Simulation summary

compound & symmetry & system & theory & remark & log10 of the permeability in atoms/(m s) (100 °C) & log10 of the permeability in atoms/(m s) (400 °C) & log10 of the permeability in atoms/(m s) (800 °C) \\
\hline
TiC & Fm-3m & Cl migration by the interstitial mechanism, at rest Cl takes a site of C and pushes that atom out, under 1 bar of Cl2, as if the solution stayed dilute and no compound formed & r²SCAN+rVV10 + harmonic transition-state theory on rescaled r²SCAN geometries and vibrations & not checked against measurements; the lowest interstitial has a host atom off its site, which may take a high barrier to reach; the small cell strains the saddle, raising its energy; a lower path may have been missed & -113.5 & -54.5 & -27.1 \\